Computed values

According to r2SCAN, Sb on Mg's site in MgO in Fm-3m (charge -1) has a minimum principal value of the onsite force-constant tensor Φ_ii of the antimony atom of 13.9 eV/Å², an on-site IFC of Sb (intermediate axis) of 17.6 eV/Å² and an on-site force constant of Sb along the stiffest direction of 17.6 eV/Å².
At the r2SCAN level, an O atom (bonded to 4 Zn at 1.95 to 2.00 Å) in a-In-Zn-O (cation ratio In:Zn = 1:5) (defect-free, quenched sample 5) (remark: such values missed their lab check; a learned potential made the glass) shows a ¹⁷O NMR quadrupolar coupling parameter C_Q of 1.17 MHz and a η (EFG) of 0.89.
According to G0W0@ωB97X-D3(BJ)//ωB97X-D3(BJ), gaseous Ti(SiCl3)Cl3 (name: trichloro(trichlorosilyl)titanium) (remark: not checked against measurements) has an electron binding energy of occupied level 1, numbered downward from the highest with degenerate levels taken together of 10.1 eV, an electron binding energy of occupied level 2, numbered downward from the highest with degenerate levels taken together of 11.8 eV, an electron binding energy of occupied level 3, numbered downward from the highest with degenerate levels taken together of 12.1 eV, an electron binding energy of occupied level 4, numbered downward from the highest with degenerate levels taken together of 12.7 eV, an electron binding energy of occupied level 5, numbered downward from the highest with degenerate levels taken together of 13.0 eV and an electron binding energy of occupied level 6, numbered downward from the highest with degenerate levels taken together of 13.6 eV.
At the ωB97M-V/SMD//B3LYP-D4 level, the second transition state in the aqueous cleavage of the Si-C bond of Si(OH)2F-CH3 (a cluster model of a low-k organosilicate) by HF with H3O⁺ (3 further explicit waters, etchant at 1 mol/L, its parts already together, associative path; at this point: Si-C breaks and H transfer) shows a Wiberg bond order between the central Si and the leaving C of 0.45, an IAO charge on the central Si atom of 1.94 e and an IAO partial charge of the leaving carbon atom of -0.90 e.
According to PBE0-D3(BJ)/SMD//B3LYP-D4, the aqueous cleavage of the Ge-Ge bond of GeH2-Ge on an edge of a ten-atom cage cut from germanium and capped with H, as on a (100) face (a cluster model of germanium) by OH⁻ (3 further explicit waters, etchant at 1 mol/L, direct path with no adduct) (remark: this method missed its lab check; ωB97M-V's barriers for Ge and SiGe are far above those from measured etch rates) has a ΔG‡(25 °C, largest rise from reactants or any earlier minimum) of 113.5 kJ mol⁻¹ and a per-bond log10 TST rate (rate in s⁻¹) for 1 M etchant at T = 25 °C of -7.1.
According to RPBE, Ti migration by the vacancy mechanism in Nb in Im-3m (path: the lowest for long-range travel, on Nb's site, paired with a vacancy of Nb) (remark: a rival form or path lies close; an unconfirmed saddle; the same calculation in PBEsol missed its lab check) has a migration volume (positive if pressure raises the barrier) of -0.3 Å^3, a rate of change of the diffusion barrier with equibiaxial tensile strain in the (110) plane, lowest value over orientations of -66 meV/%, a maximum ∂E_m/∂ε_biax over orientations, (110) plane, tensile strain positive of 58 meV/%, a minimum strain derivative of the migration barrier over orientations, uniaxial stress along [100] (tensile strain positive) of -8 meV/% and a highest change in migration barrier per unit tensile strain over all orientations, uniaxial stress along [100] of 5 meV/%.
According to PBEsol, Ru 4-atom cluster supported on TiN(111) with a complete NH layer occupying the next layer of N sites (lowest form found, unreacted with the surface) (remark: the same calculation in r2SCAN+rVV10 missed its lab check; the intact adatom is only metastable; rests on an intact structure that is metastable against reacting with the surface; an idealized termination) has an E_b/n relative to isolated adatoms (positive = attractive) of 0.29 eV.
According to RPBE on rescaled r²SCAN geometries, a freestanding (111) thin film (t = 2.97 nm) of tantalum carbide in Fm-3m (23 atomic layers, both faces Ta-terminated, 300 K, current along [10-1]) (remark: not checked against measurements) has a ballistic conductance per unit width G/W of 21.8 G₀/nm, a specific ballistic conductance G_b/A of 0.566 ×10¹⁵ S/m², a ballistic conductance per area normalized to the bulk value of 0.535 and a bulk-normalized conductivity (CRTA, same τ as bulk) of 0.321.
According to LAK on r²SCAN geometries, an O atom (bonded to 3 In and 1 Ga; 3.32 Å from the defect) at an O vacancy holding one H (charge -1; as H on metal; the missing O was bonded to 4 In; nearest metals In at 1.7 Å, In at 1.9 Å, In at 2.6 Å, In at 2.6 Å and In at 4.0 Å) in amorphous In-Ga-Zn-O (In:Ga:Zn = 10:1:1) (remark: such values missed their lab check; a learned potential made the glass; it may ionize in a larger cell; metals trap two of the electrons, and in HSE06 such forms are almost never as stable as charge +1) has a ¹⁷O NMR quadrupolar coupling parameter C_Q of 1.24 MHz.
According to TASK, a Ga vacancy near the HfO2/GaAs(110) interface (1.1 Å into the GaAs from interface 2, the lower (110) face of GaAs against HfO2, at a site bonded to 3 As + 1 O) (remark: one site in one model; shallow levels aren't counted; includes a wider rearrangement of the stack; the defect moves or rebonds away from this site) has a most stable defect charge state with the Fermi energy at the valence-band maximum of GaAs of -1 e and a stable charge state at the CBM of GaAs of -3 e.
At the LAK on r²SCAN geometries level, an In atom (bonded to 5 O; to 6 O without the defect; 2.73 Å from the defect) at an O vacancy holding one H (charge +1; as H on metal; the missing O was bonded to 2 In, 1 Ga and 1 Zn; nearest metals Ga at 1.9 Å, Zn at 2.1 Å, In at 2.3 Å, In at 2.7 Å and In at 3.2 Å) in amorphous In-Ga-Zn-O (In:Ga:Zn = 3:2:1) (remark: such values missed their lab check, which had only other elements; a learned potential made the glass) shows a C_Q(¹¹⁵In) of 188 MHz.
At the ωB97M-V/SMD//B3LYP-D4 with 12 explicit outer waters level, the complexation reaction [Ti(H2O)6]³⁺ + C4H4O6²⁻ = [Ti(C4H4O6)(H2O)4]⁺ + 2 H2O in water (ligand, in any protonation state: L-tartrate) (remark: this method missed its lab check; the method's mean absolute error on like measurements is 2.5 log units) shows a log10 of the association constant at 25 °C of 7.9 and a standard-state reaction Gibbs free energy (25 °C) of -45.2 kJ mol⁻¹.
According to r2SCAN, the bcc Mo Σ11 (332)[1-10] symmetric tilt grain boundary containing Ge (one solute atom per 0.93 nm²) (remark: only its sign was checked against measurements) has a Rice-Wang ΔW_sep per solute, most favorable free-surface site on either side of the fracture (< 0 embrittling) of -1.26 eV and a change in the Griffith work of interfacial separation due to the solute (most stable site on either fracture surface) of -0.22 J m⁻².
According to ωB97X-D3(BJ), the ligand-exchange pathway from RuF5 + SiH2I2 to RuF4I + SiH2FI in the gas phase has an entropy of reaction at 298 K and 1 bar of 4.9 J/(mol K) and a zero-point vibrational energy contribution to the heat of reaction of 0.7 kJ mol⁻¹.
At the harmonic transition-state theory on RPBE//rev-vdW-DF2 level, the reaction AlH3(N(CH3)3)* → AlH3* + N(CH3)3* on Al-terminated θ-CuAl2(001) precovered with 2.2 hfac per nm² (1.83 nm² cell, hfac: hexafluoroacetylacetonate) (remark: the layer has a lower arrangement that the search missed; the surface itself rearranges; counts from the reactant's rearranged layer; the search may have missed a lower arrangement of the layer; no saddle, and the path may rise further; may be too fast, as any rise to the separated fragments isn't counted) shows a log10 γ (reaction probability per gas-phase collision with the surface, no blocking by the layer, 300 °C) of -3.9.
At the r²SCAN+rVV10//rev-vdW-DF2 level, AlH(CH3) adsorbed on Al/Sc-terminated Al3Sc(111) precovered with 3.0 (Cp) per nm² (2.03 nm² cell) (remark: the same calculation in rev-vdW-DF2 missed its lab check on clean surfaces; the surface itself rearranges; an adsorbed state may be short-lived; may include a further rebuilding of the surface; the clean surface's cell may differ in width) shows a weakening of adsorption relative to the clean surface (positive if weaker) of 0.14 eV.